DFT results

Zr(NMe2)4 adsorbed on bare wurtzite ZnO(10-10), molecularly adsorbed at 0.54 per nm² by r2SCAN+rVV10 (remark: not checked against measurements) -> adsorption energy (negative if bound) -4.18 eV
hydroxylated monoclinic HfO₂ (1̄11) facet with 2.3 terminal OH and 2.3 μ-OH groups per nm², O atom (in C2CoNO3; bonded to N) of the adsorbed product of the step Co(CO)3(NO) → Co(CO)2(NO)* + CO, adsorbed at an areal density of 0.76/nm² by r2SCAN+rVV10 (remark: the product may have lower forms) -> internuclear distance of the oxygen-nitrogen bond 1.16 angstrom, height above the topmost non-hydrogen atom of the adsorbate-free surface 1.8 angstrom
indium gallium oxide (amorphous, 3 In per 1 Ga), H atom (of a hydroxyl; nearest O at 0.990 and 1.70 Å; its O has In at 2.08 Å (which has 5 O), In at 2.24 Å (6 O)) at interstitial H (charge -1; as a hydroxyl; nearest metals In at 2.6 Å, In at 2.6 Å, In at 3.0 Å, In at 3.0 Å and Ga at 3.2 Å) by HSE06 on r2SCAN geometries (remark: such values missed their lab check, which had only other elements; a learned potential made the glass; it may ionize in a larger cell; metals trap two of the electrons, and in HSE06 such forms are almost never as stable as charge +1; includes a lasting rearrangement of the glass) -> C_Q(²H) 0.217 MHz, EFG tensor asymmetry 0.13
indium zinc oxide (amorphous, 2 In per 1 Zn), O atom (bonded to 1 In and 3 Zn; 3.13 Å from the defect) at an O vacancy (charge 0; the missing O was bonded to 1 In and 3 Zn; nearest metals Zn at 1.9 Å, In at 2.2 Å, Zn at 2.3 Å, Zn at 2.3 Å and In at 3.3 Å) by r2SCAN (remark: such values missed their lab check; a learned potential made the glass; includes a lasting rearrangement of the glass) -> ¹⁷O NMR quadrupolar coupling parameter C_Q 2.68 MHz, EFG tensor asymmetry 0.31